Calculated properties

With r²SCAN, we obtain for Rh (Fm-3m) an area fraction of {100} facets in the Wulff shape of 10.8 %. With r2SCAN+D4, we obtain for orthorhombic Si2Te (No. 63) (face: (1 0 0)) an area fraction of {100} facets in the Wulff shape of 0.0 %.